Simulation summary

## non-crystalline In–Ga–Zn oxide with [In]:[Ga]:[Zn] = 3:1:1, non-defective
LAK on r²SCAN geometries results
remark: such values missed their lab check, which had only other elements; a learned potential made the glass
¹¹⁵In C_Q magnitude averaged over sites and over 4 quenched models: 197 MHz
site-averaged absolute QCC (C_Q) of In-115, minimum among 4 quenched structures: 184 MHz
mean ¹¹⁵In NQCC magnitude (C_Q, highest of 4 quenched configurations): 205 MHz
scatter (1σ) of the mean size of the quadrupole coupling C_Q of ¹¹⁵In (over 4 quenched samples): 10 MHz

## non-crystalline In–Ga–Zn oxide with [In]:[Ga]:[Zn] = 5:1:3, 40 In atoms, non-defective cell, melt-quench realization 2
r²SCAN with semicore states results
remark: such values missed their lab check, which had only other elements; a learned potential made the glass
all-site mean magnitude of C_Q (e²qQ/h) for ¹¹⁵In: 213 MHz
mean abs(C_Q) of ¹¹⁵In (16 sites, In–O CN = 5): 237 MHz
mean abs(C_Q) of ¹¹⁵In (23 sites, In–O CN = 6): 193 MHz